formula, space group, method, electron effective mass [electron masses]
AuRhS2, R-3m, hybrid DFT (HSE06), 0.37